O vacancy near the interface of SiO₂ on Si-strained Si₀.₇₅Ge₀.₂₅(110), 2-coordinated site (all Si) in amorphous SiO₂, 0.3 Å away from interface 1; HSE06 (remark: one site in one model; shallow levels aren't counted); thermodynamically stable charge state for all Fermi levels in the Si₀.₇₅Ge₀.₂₅ gap 0.00 e